When the (100) surface of Ag2GeSTe2 in Cmc21 (6.5 Å film) is calculated with PBEsol, the valence band maximum below the vacuum level is 5.1 eV. We ran HSE06 on the (11-20) surface plane of NiCaO3 in R-3c (thickness t = 8.0 Å) (remark: doubtful) and found that its conduction band minimum below the vacuum level is 6.5 eV. When Tl3Ag2NaS6 in C2/m is calculated with PET-MAD-S 1.6 (machine-learned potential), the transverse elastic wave velocity in the polycrystal is 1.433 km s⁻¹ and the Debye temperature Θ_D from the average sound velocity is 173.9 K. When Ga2InP3 in R3 is calculated with HSE06, the calculated largest eigenvalue gap in the neighborhood of the Fermi level is 1.792 eV and the calculated energy of the lowest unoccupied state relative to the highest occupied state is 1.792 eV. When Nb3Ti3GeSi2 in P-62m is calculated with vdW-DF2, the enthalpy of formation is -0.4 eV atom⁻¹. When W substituting for Pu in PuZn2 in Fd-3m (1 in 8) is calculated with r²SCAN, the substitution energy E_sub is 2.5 eV. When the (100) surface plane of InAg2Mg2 in P4/mbm (thickness t = 3.8 Å) is calculated with r2SCAN+SOC, the surface energy per unit area is 0.9 J/m^2. We ran PBEsol on an As-on-S substitution in Cu2B2SSe3 in C2 (site fraction 1/4) (remark: doubtful: the moment doesn't fit the electron count, so bands are partly filled on this k-mesh) and found that its total magnetic moment per cell is 0.661 μB and its highest spin moment of any atom is 0.085 μB. When a neutral Sc-on-Rh antisite (site 2 of 2) in Sc4FeRh3 in I4/mmm (32-atom cell, from the pure elements) is calculated with PBEsol, the E_form is 2.8 eV. We ran r2SCAN+SOC on a Pd-on-Ir substitution (next to 12 Ir) in Ir3Ru in P-6m2 (site fraction 1/27) and found that its substitution energy E_sub is 0.3 eV. When Au2NpGe2 in Fmmm is calculated with r²SCAN (remark: not the ground state), the net magnetic moment μ is 0.8 μ_B/atom. When the (110) surface plane of GaCoRuMn in F-43m (thickness t = 6.1 Å) is calculated with r²SCAN, the work function is 4.6 eV.